When the Bi_Te defect in InSbTe2 (#166) (7.14% Bi doping) is calculated with DFT-HSE06, the calculated occupied-unoccupied gap is 0.000 eV.
When the Pd_Mg defect (site 1 of 2) in beta-MgMoO4 (substituted fraction x = 1/4) is calculated with PBEsol+U, the calculated occupied-unoccupied gap is 0.607 eV.
We ran MS0 on the Pb_Bi defect (6-fold site) in pilsenite (Bi4Te3) (substituted fraction x = 1/16) and found that its calculated occupied-unoccupied gap is 0.000 eV.
When the neutral Vac_Bi defect in a sheet of Bi2In3SbTe9 (30-atom supercell) is calculated with r2SCAN+rVV10+SOC, the calculated occupied-unoccupied gap is 0.000 eV.
When the Cr_Sn defect in kesterite Cu2Se4SnZn (#82) (12.5% Cr doping) is calculated with DFT-r2SCAN, the calculated occupied-unoccupied gap is 0.130 eV.
We ran rev-vdW-DF2 on the Te_S defect (next to 3 Sn) in HfS2Se6Sn3 (#6) (substituted fraction x = 1/8) and found that its calculated occupied-unoccupied gap is 0.000 eV.
We ran r2SCAN0 on the Sc_Ca defect in CaF4Pd (#140) (substituted fraction x = 1/4) and found that its calculated occupied-unoccupied gap is 0.000 eV, its net spin magnetic moment per cell is 1 Bohr magnetons and its maximum local spin moment is 0.432 Bohr magnetons.
When CaSr5 (#59) is calculated with DFT-HSE06, the calculated occupied-unoccupied gap is 0.000 eV.